AuInSn (R-3m), (0001) surface, 15.3 Å film | PBE+D3 (remark: doubtful: it includes the strain energy of another functional's geometry) | specific surface energy 0.63 J m⁻²
As1 In5 P4 (#8) | DFT-PBE | a-axis length 7.355 angstrom | unit cell dimension b 4.246 angstrom | cell parameter along the c axis 17.50 angstrom
C1 Si1 (#44) | PET-OMat-S (machine-learned potential) | maximum phonon frequency at Γ (simulation cell) 897.5 cm⁻¹ | mixing enthalpy (reference states: Si and C, both in space group I4/mmm) 51.56 meV/atom
S3 Sb2 (#62), nanosheet, layer number N = 1 | PBE+D3(BJ) | EA 4.20 eV
Nb1 O5 Ta1 (#11), N substitutional on O (NO) (next to 1 Nb and 1 Ta), substituted fraction x = 1/20 | DFT-PBE | ΔE$_{sub}$ 4.69 eV
Al1 B3 P2 Sb2 (#35), Se substitutional on P (SeP), substituted fraction x = 1/8 | MACE-MPA-0 (machine-learned potential) (remark: doubtful: it relaxed to a cell whose proportions differ from the given one's by over 8%) | ΔE$_{sub}$ 0.69 eV
Al1 Co1 (#166) | DFT (r2SCAN) (remark: doubtful) | average DOS within approximately ±0.4 eV of the Fermi level 0.385 states/eV per atom
Hf2 Se6 Zr1 (#12), nanosheet, layer number N = 1 | DFT (LDA) | ionization energy 5.68 eV
C1 Nb1 (#194) | DFT-PBEsol | average DOS within approximately ±0.2 eV of the Fermi level 0.231 states/eV per atom
Cd4 Hg1 Te5(100) (#82), 10.3 Å thick | PET-MAD-S 1.6 (machine-learned potential) | specific surface energy 0.47 J m⁻²
Al2 Cu1 (#164), Pd substitutional on Cu (PdCu), substituted fraction x = 1/9 | DFT (r2SCAN) (remark: doubtful) | average DOS within approximately ±0.4 eV of the Fermi level 0.232 states/eV per atom
LiOsO3 (R-3c) | AM05 | atomic volume 9.8 Å³ per atom
Mn1 Nb1, slab cut parallel to the (010) plane, approx. thickness: 11 Å, orientation: {110} (parent cubic basis) | DFT (LDA) | calculated E$_{g}$ 0.00 eV
Sn3 Y1(111) (#221), 8.0 Å thick | r²SCAN+rVV10 (remark: doubtful: it includes the strain energy of another functional's geometry) | specific surface energy 0.53 J m⁻²
MgZnO2 (C2/m), (010) surface, 7.5 Å film | DFT (r2SCAN) | specific surface energy 2.09 J m⁻²
Cl1 O1 P1 Sb2 (#129) | SevenNet-0 (machine-learned potential) | formation energy -0.67 eV atom⁻¹